MgZnIn (space group P6̄m2)
functional: rVV10
remark: doubtful: it includes the strain energy of another functional's geometry
formation energy from the elements: 0.03 eV per atom

V₅Pt₄Pd (space group P4/mmm)
functional: DFT (r2SCAN)
formation energy from the elements: -0.54 eV per atom

NaZr₂AsTe₂ (space group R3̄m)
functional: rMS-RPBEl
remark: doubtful: it includes the strain energy of another functional's geometry
formation energy from the elements: -1.09 eV per atom

AlInGa6Te4Se4 (space group P1)
functional: TM
remark: doubtful: it includes the strain energy of another functional's geometry
formation energy from the elements: -0.39 eV per atom

La₃Y₂GaSe₄ (space group Cm)
functional: DFT-PBEsol
formation energy from the elements: -1.69 eV per atom

HfZr₂TiS₈ (space group C222)
functional: DFT-PBEsol
formation energy from the elements: -1.41 eV per atom

Ru3Pt2Ni (space group Cm)
functional: DFT-PBEsol
formation energy from the elements: 0.04 eV per atom

Rb2NaLaF6 (space group I4/m)
functional: DFT-PBEsol
formation energy from the elements: -3.26 eV per atom